Calculated properties

Formula	System	Method	Remark	Shortest Ir-B distance (adsorbate Ir, surface B) [Å]	Shortest N-B distance (adsorbate N, surface B) [Å]	Iridium–nitrogen bond length in the adsorbate [Å]	Longest intra-adsorbate C-N bond length [Å]	C–C bond distance in the adsorbate [Å]	Longest intra-adsorbate Ir-C bond length [Å]
Ir(Me-amd)(CO)2 adsorbed on Ir(111) precovered with 23.0 B per nm²	1.61 nm² cell, Me-amd: N,N'-dimethylacetamidinate	rev-vdW-DF2	the layer has a lower arrangement that the search missed; the search may have missed a lower arrangement of the layer	2.25	1.52	2.11	1.47	1.50	1.88